First-principles data

compound	symmetry	system	method	remark	result	experiment
Sr2CuO4	I4/mmm	at 4 GPa	DFT-PBEsol	-	lowest zone-center optical phonon frequency (negative if imaginary) 129.2 cm⁻¹	-
Al5CuRh4	P4/mmm	-	DFT-PBEsol	-	single-crystal elastic constant C33 285.2 GPa; single-crystal elastic constant C44 117.4 GPa; isotropic Poisson ratio (VRH) 0.273; speed of sound (longitudinal, polycrystalline) 6.532 km s⁻¹; polycrystalline shear wave velocity 3.650 km s⁻¹; θD from the mean sound velocity 513.3 K	-
AuC4K3N4	R3c	-	DFT-PBEsol	-	bulk modulus K 15 GPa	-
AuNi	P4/nmm	-	HSEsol	doubtful: the cell isn't fully relaxed	density of states within about 0.2 eV of the Fermi energy 0.349 states/eV per atom; spin polarization near EF -40.48 %; largest single-site spin moment (m_max) 0.976 μ_B	-
rutile O2Sn	-	-	DFT-PBEsol	doubtful: two programs disagree under PBEsol	static εr 12.5	static permittivity 14 (cassiterite, natural mineral, dielectric-liquid separation method)
Al2B2La	P-3m1	on the lattice of LaAl2C2	vdW-DF-cx	-	density of states within about 0.2 eV of the Fermi energy 0.410 states/eV per atom	-
Cd3HgSTe3	R3m	-	PET-OMat-S (machine-learned potential)	-	average volume per atom 33.8 Å³/atom	-
Ge4SSe4Sn	R3m	-	MACE-MPA-0 (machine-learned potential)	-	average volume per atom 23.9 Å³/atom	-
I4InK2Na	P2/m	-	PET-OMAD-S (machine-learned potential)	-	formation enthalpy -1.25 eV per atom	-
As2Hg3In3PSe3	Cm	-	PET-OMat-S (machine-learned potential)	-	polycrystalline shear modulus in the Voigt-Reuss-Hill approximation 20.28 GPa; VRH Young's modulus 52.84 GPa; highest Gamma-point phonon wavenumber of the calculated cell 292.6 cm⁻¹; ΔH_mix relative to HgInAsSe (R3m) and HgInPSe (R3m) 0.296 meV atom⁻¹; isotropic Poisson ratio (VRH) 0.303; speed of sound (longitudinal, polycrystalline) 3.356 km s⁻¹	-
SSe5W3	P3m1	-	r²SCAN+rVV10	-	lowest zone-center optical phonon frequency (negative if imaginary) 14.40 cm⁻¹	-
In4NP3	R3m	+3% biaxial strain in the (0001) plane	PET-OMAD-S (machine-learned potential)	-	average volume per atom 23.8 Å³/atom	-
AuAgSn4	P4/mmm	-	DFT-PBEsol	-	average volume per atom 24.9 Å³/atom	-
Al2BaCdSi	Imm2	-	PET-MAD-S 1.6 (machine-learned potential)	-	average volume per atom 23.4 Å³/atom	-
AlAuLiSc	F-43m	-	MACE-MPA-0 (machine-learned potential)	-	average volume per atom 16.8 Å³/atom	-
CaZn3Al	I4mm	at 2 GPa	MACE-MPA-0 (machine-learned potential)	-	average volume per atom 18.9 Å³/atom	-
Ca3Ge2Mg3O2	Fmm2	-	DFT-HSE06	-	density of states within about 0.4 eV of the Fermi energy 0.059 states/eV per atom; ΔH_mix relative to Ca3GeO (Imma) and Mg3GeO (Imma) 27.25 meV atom⁻¹	-
CrF6Y	Fm-3m	-	DFT (LDA)	-	formation enthalpy -3.51 eV per atom	-
Nb5S6Ta	P-31m	+1% biaxial strain in the (0001) plane	TM	-	calculated E_gap 0.00 eV	-
double perovskite Ba2NbO6Sc	-	-	RS-DDH	-	calculated direct gap Eg,dir 4.719 eV	-
CaGa4Ti2	I4/mmm	-	LDA (VWN)	doubtful: the average over energy may be far from the value at the Fermi level itself, and can even change the other way	density of states within about 0.2 eV of the Fermi energy 0.854 states/eV per atom	-
AsIn4NSb2	Pm	-	DFT-r2SCAN	-	average volume per atom 27.4 Å³/atom	-
AsB4P2Sb	Pmm2	at 15 GPa	DFT-HSE06	-	calculated direct gap Eg,dir 1.372 eV	-
AuCl3Na4	Pm-3m	-	DFT-PBEsol	doubtful: two programs disagree under PBEsol; without LO-TO splitting	highest Γ-point phonon frequency 199 cm⁻¹	-
hcp Au	P63/mmc	+0.5% uniaxial strain along [11-20]	DFT-r2SCAN	-	lowest zone-center optical phonon frequency (negative if imaginary) 33.35 cm⁻¹	-
CoPt4Ni	P4/mmm	+2.25% uniaxial strain along [100], other dimensions held	DFT-HSE06	-	magnetization M 0.75 Bohr magnetons per atom	-
AgPt2SnSr	I-4m2	on the lattice of SrMgPt2Sn	GAM	-	density of states within about 0.2 eV of the Fermi energy 0.518 states/eV per atom	-
AlBGa3Sb5	R3m	-	PET-MAD-S 1.6 (machine-learned potential)	-	formation enthalpy -0.03 eV per atom	-
PbZnSeTe	P3m1	-	PBEsol0+SOC	-	calculated direct gap Eg,dir 0.996 eV	-
Bi3Sr2	Immm	-	WC	doubtful: it includes the strain energy of another functional's geometry	formation enthalpy -0.75 eV per atom	-
Au2NbV	P4/mmm	+1.5% biaxial strain in the (110) plane	DFT-PBEsol	-	lowest zone-center optical phonon frequency (negative if imaginary) 78.09 cm⁻¹	-
AlPRu2	P4/mmm	-	rev-vdW-DF2	-	formation enthalpy -0.55 eV per atom	-